Computed values

| Compound | Case | Theory | Remark | Length of the reacting H–C bond in the transition-state structure [Å] | Length of the reacting La–O bond in the transition-state structure [Å] | Length of the reacting O–H bond in the transition-state structure [Å] | d(La–C)_TS, shortest of 5 reacting pairs [Å] | Reacting La-C distance at the transition state, longest of 5 [Å] |
|---|---|---|---|---|---|---|---|---|
| amorphous HfO2 with 6.7 OH per 100 Å² of surface | reaction O-H* + LaCp3 → O-La(C5H5)2* + CpH (LaCp3 = tris(cyclopentadienyl)lanthanum) at a full inhibitor layer of aniline (bound by aniline + OH* → C6H6N* + H2O; 4.2 per nm²), lateral cell area: 1.19 nm² | r²SCAN+rVV10 | a surface atom is drawn up, over an unknown barrier; an unconfirmed saddle; one patch of a glass that a learned potential made | 1.32 | 2.78 | 1.35 | 2.93 | 3.24 |